- Ge₂CO₂ (space group I4̄m2), neutral Ge vacancy defect (VGe), periodic cell with 25 atoms: PBE+D3(BJ) net spin magnetic moment per cell 2 Bohr magnetons, highest spin magnetic moment among all atomic sites 0.422 Bohr magnetons
- intermetallic Co₂NiAl₃ (space group P3̄m1), neutral Ni vacancy defect (VNi), periodic cell with 36 atoms: DFT (PBE) (remark: doubtful) net spin magnetic moment per cell 3.774 Bohr magnetons
- ordered Ge₁.₅Si₁.₅N₄ (space group Pm), neutral Ge vacancy defect (VGe) (site 2 of 3), periodic cell with 42 atoms: r2SCAN meta-GGA net spin magnetic moment per cell 4 Bohr magnetons, highest spin magnetic moment among all atomic sites 0.732 Bohr magnetons
- Mg3ZnO4 (space group R-3m), neutral Mg vacancy (site 1 of 2), 32-atom cell: DFT (PBE) net spin magnetic moment per cell 0.080 Bohr magnetons, highest spin magnetic moment among all atomic sites 0.013 Bohr magnetons
- Si₆Ge₅Sn (space group P3m1), substitutional Mn impurity at the Si site (MnSi) (site 4 of 6), substituted fraction x = 1/18: DFT (PBE) net spin magnetic moment per cell 3 Bohr magnetons, highest spin magnetic moment among all atomic sites 3.599 Bohr magnetons
- ordered Zn₀.₂₅Cd₀.₇₅O (space group P4̄3m), neutral Zn vacancy defect (VZn), periodic cell with 32 atoms: HSE06+D3(BJ)-ATM (remark: doubtful) net spin magnetic moment per cell 2 Bohr magnetons
- silicon dioxide (space group P1), substitutional B impurity at the Si site (BSi) (site 4 of 4), substituted fraction x = 1/8: PBEsol+D3 net spin magnetic moment per cell 1 Bohr magnetons, highest spin magnetic moment among all atomic sites 0.277 Bohr magnetons
- InGaAs2 (space group P3m1), Pb substituting for Ga, 1 in 9: HSE06 hybrid DFT net spin magnetic moment per cell 1 Bohr magnetons, highest spin magnetic moment among all atomic sites 0.044 Bohr magnetons
- lithium hydroxide (space group P4/nmm), substitutional Pb impurity at the Li site (PbLi), -1% (001) epitaxial strain, dopant fraction 1/8: DFT (PBE) net spin magnetic moment per cell 0.998 Bohr magnetons, highest spin magnetic moment among all atomic sites 0.849 Bohr magnetons
- ordered In₀.₂₅Ga₀.₆₂₅Al₀.₁₂₅Se (space group P3m1), substitutional Hg impurity at the Ga site (HgGa) (site 5 of 5), substituted fraction x = 1/20: DFT-LDA (remark: doubtful) net spin magnetic moment per cell 0.000 Bohr magnetons, highest spin magnetic moment among all atomic sites 0.000 Bohr magnetons
- CoCO3 (space group R-3c), neutral O vacancy, 40-atom cell: DFT (PBE) net spin magnetic moment per cell 0.000 Bohr magnetons, highest spin magnetic moment among all atomic sites 2.480 Bohr magnetons
- ordered InSe₀.₇₅S₀.₂₅, substitutional Cd impurity at the In site (CdIn) (site 4 of 4) in a sheet, x_Cd = 12.5%: r2SCAN meta-GGA net spin magnetic moment per cell 1 Bohr magnetons, highest spin magnetic moment among all atomic sites 0.130 Bohr magnetons
- TiSiC₂ (space group P3m1), substitutional P impurity at the C site (PC) (site 2 of 8), substituted fraction x = 1/24: DFT (PBEsol) net spin magnetic moment per cell 1 Bohr magnetons, highest spin magnetic moment among all atomic sites 0.088 Bohr magnetons
- MgCd2ZnS4 (space group P3m1), Cu substituting for Zn, 1 in 4: DFT (PBEsol) (remark: doubtful: the moment doesn't fit the electron count, so bands are partly filled on this k-mesh) net spin magnetic moment per cell 0.554 Bohr magnetons, highest spin magnetic moment among all atomic sites 0.189 Bohr magnetons
- ordered Mg₀.₅Zn₀.₅GeO₃ (space group R3), neutral Zn vacancy defect (VZn), periodic cell with 40 atoms: DFT (PBEsol) net spin magnetic moment per cell 2.001 Bohr magnetons, highest spin magnetic moment among all atomic sites 0.202 Bohr magnetons
- ordered Ga₀.₅Al₁.₅O₃ (space group Cm), substitutional N impurity at the O site (NO) (site 1 of 6), substituted fraction x = 1/18: DFT-LDA net spin magnetic moment per cell 1 Bohr magnetons, highest spin magnetic moment among all atomic sites 0.884 Bohr magnetons